First-principles data

Compound	Space group	System	Theory	Remark	Result
Co2 Ge1 Pt2 Si3	Pm	-	PBE	-	density of electronic states g(E) within roughly 0.2 eV on either side of the Fermi level 0.215 states/eV per atom
gallium(III) iodide	-	freestanding sheet, on the lattice of InI3	PBEsol	-	electron affinity 4.58 eV
Nb4AsP3	C2	-	PET-OMAD-S (machine-learned potential)	without LO-TO splitting	highest Γ-point phonon frequency 381 1/cm
Co1 Ir1	R-3m	-0.8% uniaxial strain along [11-20]	LDA	not the ground state	magnetization M 0.68 μB/atom